Calculated properties

When Li2PbSe3 (Imm2) is calculated with SevenNet-0 (machine-learned potential) (remark: doubtful: it relaxed to a cell whose proportions differ from the given one's by over 8%), the formation energy is -0.66 eV per atom.